Computed values

* ZrSe2, sheet: HSE03 calculated energy band gap 0.89 eV
* 3R-MoS<sub>2</sub>: PBE calculated energy band gap 0.75 eV
* BiSbSe2Te in C2/m, sheet, 2 layers: PBE+D3(BJ) calculated energy band gap 0.52 eV; vs lab value: bulk BiSbSe2Te (phase not stated): band gap = 0.3 eV (single crystal, approximate, bulk gap of topological insulator)
* orthorhombic ordered Ga<sub>0.8</sub>Al<sub>0.2</sub>Sb in #44: PBEsol calculated energy band gap 0.26 eV; vs lab value: Ga0.8Al0.2Sb (alloy, F-43m): band gap = 0.94 eV (300 K, cast ingot, p-type 8.6e17 to 2.8e18 cm-3, optical)
* CdInAlO4 in Imma: HSE06 calculated energy band gap 3.04 eV
* monoclinic SnPbO<sub>2</sub> in #11, nanosheet, 1 monolayer: rev-vdW-DF2 calculated energy band gap 2.42 eV
* monoclinic Ga<sub>3</sub>LuO<sub>6</sub> in #8: PBEsol calculated energy band gap 2.00 eV
* tetragonal AlGa<sub>2</sub>P<sub>3</sub> in #119: PBE calculated energy band gap 1.62 eV
* MoSeTe in P-3m1, sheet, 1 layer: HSE06@PBE calculated energy band gap 1.84 eV
* hexagonal-diamond Ge in #194, (11-20) surface plane, 8.0 Å slab, dangling bonds saturated with H: HSEsol calculated energy band gap 2.04 eV
* tetragonal Al<sub>2</sub>InAsSb<sub>2</sub> in #119, (100) surface plane, 8.6 Å thick: HSE06@PBE calculated energy band gap 1.18 eV
* fluorite-type BaF<sub>2</sub>, (111) surface plane, 14.4 Å thick: HSE06@PBE calculated energy band gap 8.07 eV; vs lab value: bulk BaF2 (Fm-3m): band gap = 10.5 eV
* tetragonal ordered Sn<sub>0.5</sub>Ge<sub>0.5</sub>O<sub>2</sub> in #113, (001) surface plane, 6.1 Å thick: RPBE+D3 calculated energy band gap 1.47 eV
* tetragonal Ca<sub>4</sub>P<sub>2</sub>O in #139, (100) surface plane, 4.5 Å thick: HSE06 calculated energy band gap 1.55 eV
* MgAu2PbSn2 in R3m: r2SCAN calculated energy band gap 0.00 eV
* monoclinic ordered Hf<sub>0.5</sub>Ti<sub>0.5</sub>Ge<sub>0.5</sub>Si<sub>0.5</sub>O<sub>4</sub> in #6: PBE0 calculated energy band gap 4.34 eV
* orthorhombic In<sub>8</sub>CuAu in #21: AM05 calculated energy band gap 0.00 eV
* monoclinic AlAgCu<sub>4</sub> in #6: PBE calculated energy band gap 0.00 eV
* rhombohedral ordered In<sub>0.5</sub>Ga<sub>0.5</sub>S in #160, nanosheet, 3 monolayers: PBE0@PBE calculated energy band gap 2.46 eV
* tetragonal ordered HgTe<sub>0.5</sub>S<sub>0.5</sub> in #115: PBE0 calculated energy band gap 0.00 eV
* Cu3Pt in Pm-3m, (111) surface, 8.6 Å film: RPBE calculated energy band gap 0.00 eV; vs lab value: bulk Cu3Pt (ordered L1_2, Pm-3m): band gap = 0 eV (metallic, no gap)
* orthorhombic ordered Ga<sub>0.5</sub>Al<sub>0.5</sub>N in #26, (010) surface plane, 5.5 Å thick: r2SCAN calculated energy band gap 2.54 eV
* InGaAlAs3 in P3m1, (11-20) surface, 4.1 Å film: PBEsol calculated energy band gap 1.64 eV
* trigonal AlGa<sub>2</sub>P<sub>2</sub>Sb in #156: HSE06 calculated energy band gap 0.48 eV
* monoclinic GaInO<sub>3</sub> in #12: PBE calculated energy band gap 1.42 eV; vs lab value: band gap = 3.3 eV (β-Ga2O3 type, approximate)
* orthorhombic Nb<sub>3</sub>N<sub>5</sub> in #63: PBE calculated energy band gap 0.78 eV
* monoclinic NbInO<sub>4</sub> in #13, (001) surface plane, 10.4 Å thick: HSE06@PBE calculated energy band gap 4.31 eV
* thortveitite-type Sc<sub>2</sub>Si<sub>2</sub>O<sub>7</sub>: GW (G0W0 from PBEsol) calculated energy band gap 7.32 eV
* trigonal ordered Mg<sub>0.25</sub>Cd<sub>0.75</sub>O in #156: r2SCAN calculated energy band gap 0.50 eV
* β-Ga<sub>2</sub>O<sub>3</sub> in #12: revPBE calculated energy band gap 2.36 eV; vs lab value: band gap = 4.9 eV (bulk)
* monoclinic ordered Hf<sub>0.25</sub>Zr<sub>0.25</sub>Ti<sub>0.5</sub>O<sub>2</sub> in #6: HSE06 calculated energy band gap 4.49 eV
* rock-salt YN in #225: AM05 (remark: doubtful: the gap is so narrow that the bands may be crossed or inverted) calculated energy band gap 0.12 eV; vs lab value: band gap = 1.5 eV